DFT results

As4 In6 N1 P1 [C2], cadmium replacing indium (CdIn) (site 3 of 3), 1 in 24; DFT (LDA); theoretical ε(lowest unoccupied) − ε(highest occupied): 0.000 eV
corundum-type In2S3, yttrium replacing indium (YIn), 6.25% Y; optPBE-vdW; theoretical maximum gap around the Fermi energy: 0.392 eV; theoretical ε(lowest unoccupied) − ε(highest occupied): 0.392 eV; vs measured: undoped In2S3 (β, I41/amd): band gap = 2.1 eV (indirect)
C3 N1 Se4 Y8 [R-3m], zirconium replacing yttrium (ZrY) (next to 2 C and 1 N), 12.5% Zr; r2SCAN+SOC; DOS near EF (about ±0.4 eV): 0.252 states/eV per atom
(100) H1 Rb1 S1 surface [Cmcm], 7.3 Å film; PET-OMAD-S (machine-learned potential); E_surf: 0.18 J m⁻²
Al4 Ca1 Mg8 [C2/m], neutral antisite aluminum on the magnesium sublattice (AlMg) (14-fold site), 26-atom cell, from the pure elements; MACE-MPA-0 (machine-learned potential); formation energy: 0.12 eV
InAu3Sn3 [R-3]; DFT-PBEsol; softest optical mode frequency at q = 0 (negative if unstable): 17.26 cm⁻¹
Ag1 C1 F3 O3 S1 [R-3]; HSE06+D3(BJ); theoretical electronic band gap: 4.73 eV
B2 Co3 Zr1 [P6/mmm]; DFT-HSE06; DOS near EF (about ±0.4 eV): 0.343 states/eV per atom